According to r2SCAN meta-GGA, a (110) slab of tetragonal Fe₃MnNi (I4mm) (5.9 Å thick layer) has a density of states within about 0.2 eV of the Fermi level of 0.741 states/eV per atom, a spin polarisation near the Fermi level of -60.38 % and a largest spin moment on one atom of 3.888 μB.

At the r2SCAN meta-GGA level, the (11-20) surface of ScInAl (P-6m2) (7.0 Å film) (remark: doubtful) shows a density of states within about 0.2 eV of the Fermi level of 0.667 states/eV per atom.